surface-hydroxylated m-HfO2(-111) (2.3 OH_t and 2.3 OH_br per nm²), surface Hf atom (bonded to 6 O, and to O of the adsorbate; 1.8 Å below the adsorbate-free surface's top heavy atom) beside intact adsorbed HCOOH, adsorption density 0.76 nm⁻²
functional: r²SCAN+rVV10
remark: at best metastable, as a reacted form is lower
length of the shortest hafnium–oxygen bond: 2.06 Å
d_max(Hf–O): 2.24 Å
d(Hf–O_ads): 2.24 Å